[LAK ΔSCF on r2SCAN geometries] amorphous Ga-Zn-O with Ga:Zn = 1:2, O atom (neighbours Zn at 1.97 Å (which has 4 O), Zn at 1.99 Å (4 O), Ga at 2.06 Å (5 O), Zn at 2.11 Å (5 O); 2.62 Å from the defect) at an O vacancy (charge +2; the missing O was bonded to 4 Zn; nearest metals Zn at 2.2 Å, Zn at 2.6 Å, Zn at 3.0 Å, Ga at 3.1 Å and Zn at 3.2 Å) (remark: not checked against measurements; a learned potential made the glass; without the cell's charged background, about 0.2 eV higher per unit of positive charge): core-level O 1s binding-energy shift (relative to its element's mean in the defect-free film) = -0.04 eV
[HSE06 ΔSCF on r2SCAN geometries] corundum (Al2O3), F_O, charge -1, atom: O with 3 Al at 1.81 to 1.85 Å and 1 F at 2.23 Å, 2.2 Å from the defect (remark: such values missed their lab check): core-level O 1s binding-energy shift (relative to the perfect crystal) = -1.20 eV
[PBEsol ΔSCF on r2SCAN geometries] monoclinic HfO2, N_i–Sn_Hf center, charge +3, atom: O with 1 N at 1.43 Å and 3 Hf at 2.31 to 2.36 Å, 1.4 Å from the defect (remark: such values missed their lab check): core-level O 1s binding-energy shift (relative to the same site in the perfect crystal) = 2.71 eV, core-level O 1s binding-energy shift (relative to the mean over O's sites in the perfect crystal) = 2.95 eV
[LAK ΔSCF on r2SCAN geometries] amorphous In-Ga oxide (In:Ga = 1:1), O atom (neighbours Ga at 1.89 Å (which has 5 O), In at 2.13 Å (5 O), In at 2.14 Å (6 O)), defect-free, quenched sample 4 (remark: not checked against measurements; a learned potential made the glass): core-level O 1s binding-energy shift (relative to its element's mean in the defect-free film) = -0.84 eV
[PBEsol ΔSCF on HSE06 geometries] HfO2/SiO2 (IL)/Si(110), O atom (bonded to 3 Hf at 1.98 to 2.15 Å; 4.3 Å into the amorphous HfO2 from the SiO2/HfO2 interface nearest the channel's upper face) in a stack (remark: atoms' shifts narrowly missed their lab check; one small model of the interface; includes this model's interface dipole): core-level O 1s binding-energy shift (relative to the mean line inside the amorphous SiO2 on the channel's upper face) = -2.04 eV, initial-state part of the O 1s shift (relative to the mean line inside the amorphous SiO2 on the channel's upper face) = -0.88 eV, final-state (screening) part of the O 1s shift (relative to the mean line inside the amorphous SiO2 on the channel's upper face) = -1.16 eV
[HSE06 ΔSCF on r2SCAN+rVV10 geometries] surface-hydroxylated m-ZrO2(-111) (4.5 OH_br/nm²), O atom (in C4H13N2OZr; bonded to H and Zr, and to Zr of the surface) of the adsorbed product of the step O-Zr(NMe2)3* + H2O → O-Zr(NMe2)2(OH)* + HNMe2 (earlier: Zr(NMe2)4 binds at O-H and loses NMe2 as HNMe2), coverage = 0.75/nm2 (remark: not checked against measurements; the product may have lower forms): core-level O 1s binding-energy shift (relative to O bonded to 2 H in gaseous H2O) = -3.18 eV
[r2SCAN ΔSCF] amorphous InGaZnO4 of low density (5.24 g/cm³), O atom (of a hydroxyl; neighbours Zn at 1.91 Å (which has 4 O), Zn at 2.03 Å (4 O); H at 1.005 Å; 1.0 Å from the defect) at interstitial H (charge -1; as a hydroxyl; nearest metals Zn at 2.4 Å, Zn at 2.4 Å, Ga at 2.6 Å, In at 2.9 Å and In at 3.5 Å) (remark: a learned potential made the glass; it may ionize in a larger cell; metals trap two of the electrons, and in HSE06 such forms are almost never as stable as charge +1; without the cell's charged background, about 0.2 eV higher per unit of positive charge): core-level O 1s binding-energy shift (relative to its element's mean in the defect-free film) = 0.28 eV
[HSE06 ΔSCF] Hf0.5Zr0.5O2/SiO2 on Si(001), O atom (bonded to 2 Si at 1.59 to 1.67 Å with an angle of 139°; 3.5 Å from the defect's centre; 0.8 Å into the amorphous SiO2 from the Si/SiO2 interface at the channel's lower face) at a Si dangling bond (backed by three Si) (charge -1; 0.4 Å into the Si from the Si/SiO2 interface at the channel's lower face) in a stack (remark: atoms' shifts narrowly missed their lab check; one small model of the interface): core-level O 1s binding-energy shift (relative to the same atom without the defect) = -0.49 eV
[PBEsol ΔSCF on HSE06 geometries] monoclinic HfO2(001)/amorphous SiO2 stack, O atom (bonded to 4 Hf at 2.11 to 2.52 Å; 2.5 Å from the defect's centre; 2.6 Å into the monoclinic HfO2 from the interface) at an O vacancy (charge 0; 1.5 Å into the monoclinic HfO2 from the interface) in a stack (remark: atoms' shifts narrowly missed their lab check; one small model of the interface): core-level O 1s binding-energy shift (relative to the same atom without the defect) = 0.04 eV, initial-state part of the O 1s shift (relative to the same atom without the defect) = 0.16 eV, final-state (screening) part of the O 1s shift (relative to the same atom without the defect) = -0.12 eV
[r2SCAN ΔSCF] orthorhombic Hf0.5Zr0.5O2 MIM structure (W(001) electrodes, O excess of 6.0 atoms/nm²), O atom (bonded to 2 W at 2.03 to 2.17 Å and 2 Zr at 2.13 to 2.20 Å; 2.4 Å from the defect's centre; 1.5 Å outside the electrode's outer plane that the polarization points towards) at interstitial H (0.4 Å outside the electrode's outer plane that the polarization points towards) in a stack (remark: atoms' shifts narrowly missed their lab check; one small model of the interface; the stack has a lower, rebuilt form): core-level O 1s binding-energy shift (relative to the same atom without the defect) = -0.17 eV
[HSE06 ΔSCF on r2SCAN geometries] amorphous multicomponent oxide with In, Ga and Zn cations in a mole ratio of 10:1:1, O atom (of those within 4 Å) whose 1s level changes most at an O vacancy (charge +2) (remark: not checked against measurements; a learned potential made the glass; without the cell's charged background, about 0.2 eV higher per unit of positive charge; some sites aren't minima in HSE06; some sites include a lasting rearrangement of the glass): core-level O 1s binding-energy shift (relative to its element's mean in the defect-free film, mean over 16 sites) = 0.44 eV, core-level O 1s binding-energy shift (relative to its element's mean in the defect-free film, lowest of 16 sites) = -0.30 eV, core-level O 1s binding-energy shift (relative to its element's mean in the defect-free film, highest of 16 sites) = 1.19 eV, core-level O 1s binding-energy shift (relative to its element's mean in the defect-free film, mean over the 3 sites where it's bonded to 3 In and 1 Zn) = 0.44 eV, core-level O 1s binding-energy shift (relative to its element's mean in the defect-free film, mean over the 6 sites where it's bonded to 4 In) = 0.31 eV
[LAK ΔSCF on r2SCAN geometries] amorphous In-Ga-Zn oxide (In:Ga:Zn = 5:1:3), O atom (of those within 4 Å) whose 1s level changes most at interstitial H (charge -1) (remark: not checked against measurements; a learned potential made the glass; without the cell's charged background, about 0.2 eV higher per unit of positive charge; some sites include a lasting rearrangement of the glass; most sites probably have a lower form): core-level O 1s binding-energy shift (relative to its element's mean in the defect-free film, mean over 16 sites) = -0.47 eV, core-level O 1s binding-energy shift (relative to its element's mean in the defect-free film, lowest of 16 sites) = -0.94 eV, core-level O 1s binding-energy shift (relative to its element's mean in the defect-free film, highest of 16 sites) = 0.41 eV, core-level O 1s binding-energy shift (relative to its element's mean in the defect-free film, mean over the 3 sites where it's bonded to 2 In and 2 Zn) = -0.52 eV, core-level O 1s binding-energy shift (relative to its element's mean in the defect-free film, mean over the 3 sites where it's bonded to 4 In) = -0.33 eV
[PBEsol ΔSCF on r2SCAN geometries] alpha-quartz SiO2 (P3221), C on Si's site next to Ge on Si's site, charge 0, atom: O with 1 C at 1.41 Å and 1 Ge at 1.77 Å, 1.4 Å from the defect (remark: such values missed their lab check): core-level O 1s binding-energy shift (relative to the perfect crystal) = 0.25 eV
[PBEsol ΔSCF on r2SCAN+rVV10 geometries] pristine (001) facet of C54-type TiSi2, O atom (bonded to N, and to Ti of the surface) of intact adsorbed N2O, coverage = 0.64/nm2 (remark: not checked against measurements; the thin slab distorts; the surface is metastable, as it has a lower form; at best metastable, as a reacted form is lower): core-level O 1s binding-energy shift (relative to O bonded to N in gaseous N2O, after adding the adsorbate-free surface's work function) = -6.73 eV
[r2SCAN ΔSCF on r2SCAN+rVV10 geometries] clean MgO(100), O atom (bonded to C, and to Mg of the surface) of intact adsorbed HCOOH, coverage = 0.71/nm2 (remark: not checked against measurements; at best metastable, as a reacted form is lower): core-level O 1s binding-energy shift (relative to O bonded to C in gaseous HCOOH) = -3.80 eV, initial-state part of the O 1s shift (relative to O bonded to C in gaseous HCOOH) = -2.26 eV, final-state (screening) part of the O 1s shift (relative to O bonded to C in gaseous HCOOH) = -1.54 eV
[PBEsol ΔSCF on r2SCAN+rVV10 geometries] bare Pt(111), O atom (bonded to 3 Pt of the surface) of the adsorbed product of the step MoO2Cl2 → MoOCl2* + O*, coverage 0.94 per nm² (remark: not checked against measurements; the program warned about the relaxation's electronic state; the product may have lower forms): core-level O 1s binding-energy shift (relative to O bonded to Mo in gaseous MoO2Cl2, after adding the adsorbate-free surface's work function) = -2.36 eV